Calculated properties

When a Ge-on-Y substitution adjacent to a Ge-on-Y substitution (Ge_Y–Ge_Y) in cubic Y₂O₃ (charge +1, spin 1/2, on the Y site with 6 O at a mean 2.28 Å and the Y site with 6 O at a mean 2.28 Å, about C1 symmetry) is calculated with HSE06 (remark: this charge is never the stable one), the summed spin population Σρ(Ge) is 0.50 electrons, the summed spin population Σρ(O) is 0.47 electrons and the summed spin population Σρ(Y) is 0.03 electrons.
When In on Ge's site next to a vacancy of Ge in diamond-cubic Ge [Fd-3m] (at the measured lattice, charge 0, spin 1/2, about C2h symmetry) is calculated with r²SCAN on HSE06 geometries (remark: probably depends on the cell's size; sensitive to the k-mesh), the summed spin population Σρ(Ge) is 1.00 electrons and the summed spin population Σρ(In) is 0.00 electrons.
When an Y-on-Ge substitution (Y_Ge) in rutile GeO₂ [P4₂/mnm, no. 136] (charge +1, spin 1, about C2v symmetry) is calculated with r²SCAN on HSE06 geometries, the summed spin population Σρ(Ge) is -0.06 electrons, the summed spin population Σρ(O) is 2.07 electrons and the summed spin population Σρ(Y) is -0.01 electrons.